First-principles data

crystal, symmetry, case, theory, energy of substitution [eV]
BiTe2Br4, "P-1, No. 2", "Sb dopant on a Te site (Sb(Te)) (site 2 of 2), 1 in every 8 substituted", rVV10, 0.26
Pd4Pt6Si5, "C2, No. 5", "Ir dopant on a Pt site (Ir(Pt)) (site 5 of 6), 1 in every 12 substituted", MACE-MPA-0 (machine-learned potential), 0.20